With r2SCAN on r2SCAN+rVV10 geometries, we obtain for a C atom (bonded to 3 H and Pt, and to Ta of the surface) of intact adsorbed Pt(MeCp)Me3 on uncovered, distorted (100) face of TaN in its cubic phase (0.65 nm⁻² coverage) (remark: the thin slab distorts; the surface is metastable, as it has a lower form; partly dissociated, with a bond stretched by over 18%) a ground-state QTAIM charge of C of -0.23 e, a C Bader charge (core-hole state, incl. hole charge) of -1.10 e and an adsorbate's uptake of Bader electrons in response to core ionisation (overstates the charge transfer) of 0.44.
Calculations on a C atom (in C5H7O2; bonded to O and 2 C; one of 2 alike) of reacted acetylacetone (enol) (split into C5H7O2 (on Al) and H (on O)) on clean amorphous Al2O3 (0.90 nm⁻² coverage) with r2SCAN on r2SCAN+rVV10 geometries (remark: one small patch, and a learned potential made the glass; other products may be lower) yield a ground-state QTAIM charge of C of 0.69 e.